Simulation summary

Q: What does the RPA on the volume (on PBEsol's orbitals) give for Fe2SeS3 (#6)?
A: The volume in the random-phase approximation is 14.36 Å3/atom.

Q: What does DFT (PBE) give for RbOH (rubidium hydroxide) (#14)?
A: The atomic volume is 16.7 Å3/atom.

Task: estimate the HSE06 hybrid DFT result for AgAlCl4 (silver tetrachloroaluminate) (#112).
Answer: ΔHf -1.36 eV per atom

Task: estimate the r²SCAN+U result for PdFeF5 (#20).
Answer: μ_0M_s 0.00 T

Q: What does r2SCAN meta-GGA give for La3Ca2Tl3S8 (#166)?
A: The computed Eg is 1.88 eV.

Task: estimate the optB86b-vdW result for AsSeI (#166).
Answer: density ρ 5.37 g/cm³

Task: estimate the DFT (PBEsol) result for Na2LaSiO4F (I4/mcm).
Answer: atomic volume 11.9 Å3/atom

Task: estimate the r²SCAN+U+rVV10 result for CoY6I11 (#2).
Answer: net spin moment 0.00 μ_B/atom

Task: estimate the r2SCAN meta-GGA result for Mn2Gd2C3 (#12) (remark: the magnetic order is undecided).
Answer: largest site-resolved magnetic moment 6.97 μ_B, μ_0M_s 0.00 T, modulus of the electron spin polarization P(EF) 0.0 % and energy of the lowest non-ferromagnetic order relative to the ferromagnetic state -54 meV per magnetic atom

Task: estimate the G0W0@r²SCAN result for BaSiF6 (barium hexafluorosilicate) (#166) (start: r²SCAN).
Answer: minimum direct G0W0 band gap (r2SCAN starting point) 12.88 eV and Eg,dir − Eg (G0W0 on r2SCAN) 0.00 eV

Task: estimate the r²SCAN+U result for Mn3O5 (#2) (remark: the magnetic order is undecided).
Answer: net spin moment 1.38 μ_B/atom

Q: What does r2SCAN meta-GGA give for BeSiN2 (Pca21)?
A: The net spin moment is 0.00 μ_B/atom.

Task: estimate the r²SCAN+rVV10 result for AgIBr (#64).
Answer: atomic volume 30.1 Å3/atom

Q: What does r2SCAN meta-GGA give for AlGaCu2Se4 (#31) (ISPIN = 1)?
A: The atomic volume is 21.7 Å3/atom.

Task: estimate the r²SCAN+U result for FeCsO2 (#62).
Answer: ΔHf -1.78 eV per atom

Q: What does r2SCAN meta-GGA give for Au3Lu5Na2O10 (#166)?
A: The net spin moment is 0.00 μ_B/atom.